Calculated properties

| Crystal | Space group | Functional | Remark | Density of states within about 0.4 eV of the Fermi level [states/eV per atom] |
|---|---|---|---|---|
| Y$_3$Ag$_3$Pb$_2$Si | P$\bar{6}$2m | r2SCAN meta-GGA | doubtful: the average over energy may be far from the value at the Fermi level itself, and can even change the other way | 0.178 |